DFT results

scalar-relativistic r2SCAN predicts that the ruthenium–lead neutral-atom pair in isolation (for the lowest state found, signed by the polarity of the lead end) has a dipole moment μ at an interatomic distance of 0.9 Å of 2.15 D, a dipole moment μ at an interatomic distance of 1 Å of -0.26 D, a dipole moment μ at an interatomic distance of 1.1 Å of -0.52 D, a dipole moment μ at an interatomic distance of 1.2 Å of -0.14 D, a dipole moment μ at an interatomic distance of 1.3 Å of 1.15 D and a dipole moment μ at an interatomic distance of 1.4 Å of 0.75 D.
ωB97M-V/SMD//B3LYP-D4 gives the aqueous cleavage of the Si-C bond of Si(CH2SiH3)2(OH)-CH2SiH3 (a cluster model of SiC or SiCO) by acid hydrolysis with H3O⁺ (3 further explicit waters, etchant at 1 mol/L, dissociative path) (remark: this method missed its lab check; probably too high, as the hydronium must stay beside the bond) an electronic energy of the third intermediate relative to the separated reactants (with the bond broken and nothing in its place) of 53.0 kJ/mol and an E$_{el}$(product complex) − E$_{el}$(separated reactants) of -108.6 kJ/mol.
PBE0-D3(BJ)//ωB97X-D3(BJ) gives gaseous C2H5 (name: ethyl radical) a first adiabatic ionization energy of 8.16 eV.
HSE06 on r2SCAN+rVV10 geometries predicts that tetragonal PbTi$_{0.583}$Zr$_{0.417}$O$_{3}$ with a 180° domain wall parallel to (100) (single random configuration of 180 sites) (remark: not checked against measurements) has an areal energy density of the domain wall of 151 mJ/m².